Computed values

Compound	Space group	System	Method	Remark	Result
superlattice built from repeated rutile TiO₂/HfO₂ (110) bilayers	-	1/3 periodicity in cation planes, stress-free cell, space group Pm, ideal rutile frame with a ≤ b	PBEsol on r2SCAN+rVV10 geometries	this method missed its lab check	a-axis high-frequency permittivity ε_∞ 4.93; clamped-ion permittivity along the b axis 4.93; ε_∞ (E ∥ c) 5.54
polar orthorhombic (Pca21) Hf0.5Zr0.5O2 with Gd on 6.25% of the cation sites and compensating vacancies on 1.56% of the O sites	-	(111) film at 0% biaxial strain, one quasi-random Hf15Zr15Gd2O63 cell	r2SCAN	not checked against measurements	mean static dielectric constant at fixed strain 23.9; out-of-plane static dielectric constant at fixed strain 23.6; average high-frequency dielectric constant ε_∞ 4.81; static k value along the long a-axis at fixed strain 20.6; κ along b (static, fixed strain) 25.4; polar-axis (c) static dielectric constant, strain-clamped 25.7
polar Pca2₁ ZrO₂ containing Gd on 6.25% of cation sites together with compensating O-site vacancies on 1.56% of O sites	-	biaxially strained (0%) (001) film, single Zr₃₀Gd₂O₆₃ SQS, coherent polarization reversal, O-crossing path through Pbcm (cation planes traversed)	r2SCAN+rVV10	4f levels left out	saddle-point volume per cation site 33.58 Å³; calculated energy band gap (at the transition state) 3.54 eV
thermal ALD of Ru on Ru(10-15) from Ru(C6H6)(chd), then HCOOH	-	doses: 10 Pa for 2 s then 100 Pa for 10 s, with 5 s purges, chd: 1,3-cyclohexadiene	a mean-field microkinetic model on r2SCAN+rVV10//rev-vdW-DF2 (worse than guessing on published processes)	this model missed its lab check; every site acts as a step edge in the model; the precursor already loosens a ligand as it lands; the model has no sink for the precursor's carbon, so any that stays limits growth; no sign that the precursor is stable	ALD window upper limit (scan range 50–400 °C) 375 °C
Na atom inserted into amorphous Zn₂SiO₄	-	in charge state +1, E_F = (E_VBM + E_CBM)/2, averaged over the most favourable site per cell	r2SCAN	not checked against measurements; a learned potential made the glass; the glass settled further in some cells	solution energy relative to bulk Na -3.00 eV; solution energy with a gas-phase Na atom as reference -4.08 eV
antiparallel bilayer of ZrS2 on H-MoTe2 sliding from AbA BaC to AbA CbA stacking	-	atomic planes listed from the bottom, A/B/C for anions, layers strained to share one in-plane unit cell	optB86b-vdW	not checked against measurements; rough, as the gap is nearly or fully closed; sensitive to the choice of valence shells	interlayer binding energy (in AbA CbA stacking) 25.29 meV/Å²; sliding barrier (out of AbA CbA stacking) 28.96 meV per unit cell; sliding barrier per area (out of AbA CbA stacking) 2.608 meV/Å²; sliding energy barrier from AbA BaC stacking 7.55 meV per unit cell; peak interlayer shear stress (out of AbA CbA stacking) 552 MPa
clean Co(0001)	-	tetrakis(dimethylamido)hafnium adsorbed on a full inhibitor layer of ethanol (bound by EtOH → C2H5O* + ½ H2; 5.4 per nm²), simulation cell cross-section 1.47 nm²	transition-state theory on optB88-vdW//r2SCAN+rVV10	not checked against measurements; with estimated vibrations	log10 k_des (k_des in s⁻¹) for desorption of the intact molecule at 150 °C 10.2; log10 k_des (k_des in s⁻¹) for desorption of the intact molecule at 250 °C 11.9; log10 k_des (k_des in s⁻¹) for desorption of the intact molecule at 350 °C 13.1
bare Mo(110) versus dried amorphous SiO2, with strained, exposed Si and 1.4 free OH per nm²	-	initial uptake of Mo(CO)6 with no inhibitor, 10 Pa precursor partial pressure	transition-state theory on optB88-vdW//r2SCAN+rVV10 (no better than guessing on published processes)	r2SCAN+rVV10 missed its lab check on sticking probabilities; first steps on ideal surfaces, not a film's selectivity; one patch of a glass that a learned potential made; the slab has a lower form; this approach missed its lab check on selectivity; uptake on Mo(110) may be too high	log10 of the uptake rate on Mo(110) over that on dried SiO2 (150 °C) 9.9; log10 of the uptake rate on Mo(110) over that on dried SiO2 (250 °C) 8.7; log10 of the uptake rate on Mo(110) over that on dried SiO2 (350 °C) 7.9
α-aluminum oxide	R-3c	interstitial N atom, C1 geometry, q = 0	r2SCAN	-	bond length r(N–O) in the defect centre 1.328 Å; net integrated spin magnetization 1 μ_B
monoclinic zirconium dioxide	P2₁/c	interstitial Cr atom	HSE06	a lower state may be missing; this method missed its lab check on levels	ZPL energy for electron capture by the +3 charge state 3.02 eV; d_FC (electron capture, initial charge state +3) 1.56 eV; avg. phonon energy (e⁻ capture at q = +3) 55 meV; lower bound on the electron–phonon coupling strength (Huang–Rhys S) for electron capture at defect charge +3 28.3; classical CC-diagram barrier to nonradiative electron trapping by a defect of charge +3 0.34 eV; PL band maximum ħω_max for radiative capture of a CBM electron in charge state +3 1.46 eV
OH-terminated α-cristobalite SiO₂(101) bearing 4.9 single Si–OH groups per square nanometer	-	C atom (in C12H15HfS; bonded to 3 C and Hf; one of 2 alike) of the adsorbed product of the step O-Hf(MeCp)2(OMe)* + H2S → O-Hf(MeCp)2(SH)* + MeOH (earlier: Hf(MeCp)2Me(OMe) binds at O-H and loses Me as CH4), coverage 0.61 × 10¹⁴ cm⁻²	r2SCAN+rVV10	the product may have lower forms	smallest bond length d(C–C) 1.41 Å; longest C–C bond 1.49 Å; C–Hf bond length 2.54 Å; height along the surface normal, measured from the adsorbate-free slab's topmost heavy atom 2.6 Å
diamond cubic silicon	-	interstitial C atom next to an interstitial O atom, charge 0, Cs symmetry, local vibrational mode: the 5th highest of 5	r2SCAN	-	harmonic wavenumber ν̃ 532 cm^-1; harmonic LVM frequency with the defect's ¹⁶O replaced by ¹⁸O 527 cm^-1
W(NtBu)2(NMe2)2 adsorbed on TiN(111), with a full layer of O in the places of the next N	-	coverage 0.68 per nm², intact	r2SCAN+rVV10	an idealized termination; a bond of the surface opens	deformation energy of the surface 1.47 eV; adsorbate strain energy (distortion/interaction analysis) 0.55 eV; interaction energy of the deformed adsorbate and surface -3.82 eV; E_ads,nl (nonlocal dispersion part of the adsorption energy) -0.79 eV
beta-gallium(III) oxide	-	Fe atom occupying a Ga lattice site, Wyckoff letter i, multiplicity 4, bonded to 6 O, mean bond length 2.00 Å	r2SCAN	-	d_NN(Fe–O) at q = +2 1.82 Å; displacement of Fe from the lattice site in charge state +2 0.02 Å; d_NN(Fe–O) at q = 0 1.95 Å; displacement of Fe from the lattice site in charge state 0 0.05 Å; d_NN(Fe–O) at q = -1 1.98 Å; displacement of Fe from the lattice site in charge state -1 0.03 Å
non-crystalline InGaZnO₄	-	In atom (neighbours O at 2.06, 2.07, 2.12, 2.17, 2.34 and 2.55 Å; nearest metal Ga at 2.89 Å; 3.3 Å from the defect) at interstitial H (charge 0; as H on metal; nearest metals Zn at 1.8 Å, Zn at 2.3 Å, In at 3.2 Å, Ga at 3.2 Å and In at 3.3 Å)	r2SCAN	a learned potential made the glass; the structure isn't a minimum in HSE06; this method's Ga and In couplings were 30 to 70% too small in two measured radicals; the isotropic part lacks core polarization; this form is never the stable one in HSE06	¹¹⁵In isotropic hyperfine coupling constant -15.5 MHz; weakest principal hyperfine coupling to the indium-115 nucleus -15.1 MHz; ¹¹⁵In A-tensor principal value (middle by absolute value) -15.5 MHz; principal hyperfine parameter A_ii of ¹¹⁵In (largest in magnitude) -15.8 MHz
overall reaction MoO₂Br₂(g) + 3 HCOOH(g) → Mo(s) + 3 CO₂(g) + 2 HBr(g) + 2 H₂O(g)	-	-	rev-vdW-DF2	this method missed its lab check, putting depositions too far uphill	electronic energy change of the reaction, ΔE 0.68 eV; Gibbs free energy change at 200 °C for gaseous reactants and products each at 1 bar -1.28 eV; Gibbs free energy change at 300 °C for gaseous reactants and products each at 1 bar -1.64 eV; Gibbs free energy change at 400 °C for gaseous reactants and products each at 1 bar -2.00 eV
Al₂Ti	Cmmm	Ti-on-Al antisite defect, Al at 4j, with b > a	r2SCAN	-	relaxation volume in a 216-site supercell 3.8 Å³; minimum interatomic distance between the defect atom and Al 2.73 Å; Bader net charge of the titanium atom forming the defect 0.65 e
β-silicon nitride	-	Sn atom occupying a Si lattice site, net magnetization 0 μB (q = 0), 1 μB (q = -1)	HSE06	one charge is never the lowest (negative U)	(0/1-) charge transition level above the VBM 5.21 eV; (0/1-) charge transition level below the CBM 0.56 eV
gaseous ReO(NH2)	-	name: amidooxorhenium	binary-encounter-Bethe (BEB) theory on Hartree-Fock orbitals with an ωB97M-V threshold	not checked against measurements; Hartree-Fock's electronic state may differ from DFT's	Maxwellian EII rate coefficient at kT_e = 2 eV 3.8e-16 m³/s; Maxwellian EII rate coefficient at kT_e = 3 eV 2.5e-15 m³/s; Maxwellian EII rate coefficient at kT_e = 5 eV 1.4e-14 m³/s; Maxwellian EII rate coefficient at kT_e = 10 eV 6.5e-14 m³/s
elementary step CO* → C* + O* on NiSi(111) (Ni/Si-terminated)	-	-	r2SCAN+rVV10//rev-vdW-DF2	the same calculation in rev-vdW-DF2 missed its lab check	forward barrier E_a,fwd, referenced to the adsorbed reactant 0.87 eV; saddle-point energy with respect to the gaseous reactant -0.20 eV
amorphous In-Ga-Zn oxide (In:Ga:Zn = 2:2:1)	-	O atom (bonded to 2 In and 1 Ga at 1.87 to 2.15 Å), defect-free, quenched sample 8	HSE06 on r2SCAN geometries	such values missed their lab check; a learned potential made the glass	electric quadrupole coupling constant C_Q of the O-17 nucleus 5.19 MHz
cubic Y2O3	Ia-3	N on O's site, in its lowest form at each charge	DD-r2SCAN	not checked against measurements	(0/1-) charge transition level above the VBM 3.30 eV; dε(0/-1)/dP, referenced to the VBM 7 meV/GPa; d(E_C − E_T)/dp, 0/-1 level 23 meV/GPa
amorphous HfO₂ surface with OH at an areal density of 6.7 nm⁻²	-	Hf atom (bonded to 4 F, and to 3 O of the surface) of intact adsorbed HfF4, coverage 0.84 × 10¹⁴ cm⁻²	PBEsol ΔSCF on r2SCAN+rVV10 geometries	not checked against measurements; one small patch, and a learned potential made the glass; less sure for a transition metal in a compound	E_B(Hf 4f7/2) − E_B(Hf 4f7/2 of Hf bonded to 4 F in gas-phase HfF₄) -3.33 eV
Sr/Ti co-substituted wurtzite AlN with cation-site fractions of 25% Sr and 25% Ti	-	σ = 0, single SQS configuration, Al₂₄Sr₁₂Ti₁₂N₄₈	r2SCAN	not checked against measurements	unit-cell parameter a 3.380 Å; c 5.249 Å
amorphous In-Ga-Zn oxide (In:Ga:Zn = 2:1:1)	-	O atom (bonded to 4 In at 2.08 to 2.47 Å), defect-free, quenched sample 1	LAK on r2SCAN geometries	such values missed their lab check; a learned potential made the glass	electric quadrupole coupling constant C_Q of the O-17 nucleus 2.52 MHz
rhombohedral Cu₉S₅	-	relaxed using the r2SCAN functional	PBEsol + Boltzmann transport with a constant mean free path	the same calculation in r2SCAN missed its lab check; so anisotropic that a polycrystal's value can lie far from the mean	ordinary Hall coefficient for B ∥ a and ω_cτ ≪ 1 at 295 K (R_H < 0 for electrons) 10.4 ×10⁻¹⁰ m³/C; 295 K low-field ordinary Hall coefficient (B along c, electrons negative, holes positive) 13.6 ×10⁻¹⁰ m³/C; orientationally averaged weak-field ordinary Hall coefficient at 295 K 11.4 ×10⁻¹⁰ m³/C
the gas-phase dissociative electron attachment e⁻ + GaCl2(StBu) → GaCl2 + StBu⁻	-	-	B2GP-PLYP-D3(BJ)//ωB97X-D3(BJ)	not checked against measurements	thermochemical onset at 0 K 1.42 eV
RuSb	Pnma	-	r2SCAN	not checked against measurements	squared Drude plasma frequency (ħω_p)² along a 9.85 eV²; b-axis Drude plasma energy squared 20.9 eV²; ħ²ω_p² (Drude, E ∥ c) 12.9 eV²
oxygen vacancy near the a-HfO₂/a-In₃GaZn₂O₈ interface	-	at a depth of 3.4 Å in amorphous HfO₂ from interface 1, 3-fold coordinated by Hf	HSE06	one site in one model; one charge is only metastable; not converged with the cell's size; this method missed its lab check; includes rebonding	charge transition level above the a-In₃GaZn₂O₈ VBM for 0 → +1, at the fixed geometry of the initial charge state 2.09 eV; relaxation energy after the vertical transition from charge 0 to +1 1.11 eV; configuration coordinate displacement ΔQ for the +1/0 transition 7.2 amu^½ Å
Ruddlesden-Popper-type Ca₂ZrO₄	-	(001) film at 0% biaxial strain, space group Pbca, the ideal Ruddlesden-Popper cell's axes a ≤ b, single domain at 0 K and fixed strain	r2SCAN+rVV10 with PBEsol's Born charges and ε∞	not checked against measurements	ΔD/(ε_0 ΔE) normal to the film between E = ±1 MV/cm 14.7; through-thickness polarization induced by a 1 MV/cm field 1.21 μC cm⁻²; ESD (1 MV/cm, field normal to film) 0.60 J/cm³
BaPt	P63/mmc	r2SCAN structure	PBEsol	-	average Fermi velocity 5.43 ×10⁵ m/s
gaseous SiF3(NEt2)	-	name: (diethylamino)trifluorosilane	ωB97X-D3(BJ)	-	central atom–ligand distance d(Si–F) 1.584 Å; r(Si-N) 1.671 Å; minimum F-Si-F angle 105 °; largest F–Si–F bond angle 110 °; narrowest F–Si–N angle 110 °; largest ∠F–Si–N 116 °